Calculated properties

Formula  System  Functional  Remark  Result
CpH adsorbed on bare NiSi(010), in the setting Pnma, whose b is the shortest axis  coverage 0.89 × 10¹⁴ cm⁻², molecular state  rev-vdW-DF2  the thin slab distorts; the surface is metastable, as it has a lower form  shortest bond length between an C atom of the adsorbate and an Si atom of the surface 1.92 Å
cyclo[CCCHCHCH] adsorbed on Si/Ti-terminated C54-TiSi2(131) (axes a < b < c)  -  rev-vdW-DF2  -  closest C(ads)–Si(surf) contact 1.85 Å; closest C(ads)–Ti(surf) contact 2.27 Å; r_max(C–C), adsorbate-internal bonds 1.45 Å; C–H bond length in the adsorbate 1.09 Å
CHNH2 adsorbed on Si-terminated NiSi2(111)  -  rev-vdW-DF2  -  closest C(ads)–Si(surf) contact 1.85 Å; C–H bond length in the adsorbate 1.10 Å; C–N bond length in the adsorbate 1.33 Å; longest intra-adsorbate N-H bond length 1.03 Å
CpH adsorbed on Mo/Si-terminated tetragonal MoSi2(110)  -  rev-vdW-DF2  -  closest C(ads)–Si(surf) contact 1.94 Å; closest C(ads)–Mo(surf) contact 2.35 Å; r_max(C–C), adsorbate-internal bonds 1.54 Å
CH₂CHCH(ads) on CoSi₂(111) with Si termination and a precoverage of 16.1 Si/nm²  A = 1.12 nm²  rev-vdW-DF2  -  closest C(ads)–Si(surf) contact 1.88 Å; longest intra-adsorbate C-H bond length 1.11 Å; r_max(C–C), adsorbate-internal bonds 1.51 Å